DFT results

crystal	system	method	remark	result
amorphous 4:2:3 indium-gallium-zinc oxide	O atom (bonded to 3 In and 1 Ga; 3.19 Å from the defect) at an O vacancy (charge 0; the missing O was bonded to 3 In; nearest metals In at 1.6 Å, In at 2.0 Å, In at 2.2 Å, Ga at 3.0 Å and Zn at 3.2 Å)	HSE06 on r2SCAN geometries	such values missed their lab check; a learned potential made the glass	C_Q(¹⁷O) 3.40 MHz
a-InZnO (In:Zn = 5:1)	O atom (bonded to 2 In and 2 Zn; 3.28 Å from the defect) at an O vacancy holding two H (charge +2; as one H on metal and a hydroxyl; the missing O was bonded to 4 In and 1 Zn; nearest metals Zn at 2.0 Å, In at 2.3 Å, In at 2.6 Å, In at 2.7 Å and In at 2.8 Å)	LAK on r2SCAN geometries	such values missed their lab check; a learned potential made the glass; the sign means little, as η is near 1	C_Q(¹⁷O) 1.65 MHz
amorphous 4:1:1 indium-gallium-zinc oxide	O atom (bonded to 2 In and 1 Ga at 1.89 to 2.12 Å), undefected host, quenched structure no. 2	r2SCAN with semicore states	such values missed their lab check; a learned potential made the glass	C_Q(¹⁷O) 5.25 MHz
a-InZnO (In:Zn = 1:3)	O atom (bonded to 3 Zn at 1.86 to 1.96 Å), undefected host, quenched structure no. 4	r2SCAN with semicore states	such values missed their lab check; a learned potential made the glass	C_Q(¹⁷O) 4.55 MHz
amorphous InGaZnO4 cooled from the melt at 270 K/ps	O atom (bonded to 3 In and 1 Zn; 2.47 Å from the defect) at an O vacancy (charge +2; the missing O was bonded to 3 In and 1 Ga; nearest metals In at 2.2 Å, In at 2.3 Å, Ga at 2.3 Å, In at 2.7 Å and In at 3.4 Å)	HSE06 on r2SCAN geometries	such values missed their lab check; a learned potential made the glass; the structure isn't a minimum in HSE06	C_Q(¹⁷O) 3.14 MHz
amorphous In-Ga oxide (In:Ga = 1:1)	O atom (bonded to 1 In and 2 Ga at 1.86 to 2.20 Å), defect-free, quenched sample 4	r2SCAN with semicore states	such values missed their lab check; a learned potential made the glass	C_Q(¹⁷O) 5.79 MHz
amorphous 2:1:1 indium-gallium-zinc oxide	O atom (bonded to 3 In and 1 Ga at 1.94 to 2.33 Å), undefected host, quenched structure no. 2	r2SCAN with semicore states	such values missed their lab check; a learned potential made the glass	C_Q(¹⁷O) -1.39 MHz
amorphous 10:1:1 indium-gallium-zinc oxide	O atom (bonded to 4 In; 2.66 Å from the defect) (the higher in coupling of 2 such) at an O vacancy holding one H (charge -1; as H on metal; the missing O was bonded to 4 In; nearest metals In at 1.7 Å, In at 1.9 Å, In at 2.2 Å, In at 3.1 Å and In at 3.7 Å)	r²SCAN	such values missed their lab check; a learned potential made the glass; it may ionize in a larger cell; metals trap two of the electrons, and in HSE06 such forms are almost never as stable as charge +1	C_Q(¹⁷O) 2.62 MHz; EFG asymmetry parameter η 0.38